Simulation summary

r2SCAN+rVV10 run on MoSe₆Te₂W₃ (space group P6̄m2, no. 187) (remark: without LO-TO splitting) finished: highest-frequency Γ mode without LO–TO splitting = 305 1/cm
DFT (r2SCAN) run on Ca₂NCl (calcium nitride chloride) (space group R3̄m, no. 166) (remark: without LO-TO splitting) finished: highest-frequency Γ mode without LO–TO splitting = 439 1/cm
r2SCAN+U run on HfMnO₄ (space group P2/c, no. 13) (remark: without LO-TO splitting) finished: highest-frequency Γ mode without LO–TO splitting = 762 1/cm
r2SCAN+U run on FeMgO₄Rh (space group P4₁22, no. 91) (remark: without LO-TO splitting) finished: highest-frequency Γ mode without LO–TO splitting = 641 1/cm
DFT (r2SCAN) run on D019 trititanium aluminide (remark: without LO-TO splitting) finished: highest-frequency Γ mode without LO–TO splitting = 319 1/cm
DFT (r2SCAN) run on O₆PbTi₂ (space group C2/m, no. 12) (remark: without LO-TO splitting) finished: highest-frequency Γ mode without LO–TO splitting = 722 1/cm
DFT (r2SCAN) run on Al₃Ge₂O₁₄SbSr₃ (space group P321, no. 150) (remark: without LO-TO splitting) finished: highest-frequency Γ mode without LO–TO splitting = 879 1/cm
r2SCAN+rVV10 run on SrAl2Cl8 (space group P2/c) (remark: without LO-TO splitting) finished: highest-frequency Γ mode without LO–TO splitting = 533 1/cm
r2SCAN+U run on FeIn₂O₄ (space group I4₁/amd, no. 141) (remark: without LO-TO splitting) finished: highest-frequency Γ mode without LO–TO splitting = 596 1/cm
DFT (r2SCAN) run on B₂Fe₃ (space group P4/mbm, no. 127) (remark: without LO-TO splitting) finished: highest-frequency Γ mode without LO–TO splitting = 739 1/cm
DFT (r2SCAN) run on Al₄Ba (space group I4/mmm, no. 139) (remark: without LO-TO splitting) finished: highest-frequency Γ mode without LO–TO splitting = 331 1/cm
r2SCAN+rVV10 run on As₄Cd₂SiSn (space group I4̄2m, no. 121) (remark: without LO-TO splitting) finished: highest-frequency Γ mode without LO–TO splitting = 396 1/cm
DFT (r2SCAN) run on Ca(HF2)2 (space group Fddd) (remark: without LO-TO splitting) finished: highest-frequency Γ mode without LO–TO splitting = 1485 1/cm
DFT (r2SCAN) run on Gadox (gadolinium oxysulfide) (remark: without LO-TO splitting) finished: highest-frequency Γ mode without LO–TO splitting = 444 1/cm
DFT (r2SCAN) run on Al₃C₄Zr₂ (space group P6₃/mmc, no. 194) (remark: has imaginary modes; without LO-TO splitting) finished: highest-frequency Γ mode without LO–TO splitting = 790 1/cm
DFT (r2SCAN) run on Ba₂O₆SrW (space group R3̄, no. 148) (remark: without LO-TO splitting) finished: highest-frequency Γ mode without LO–TO splitting = 814 1/cm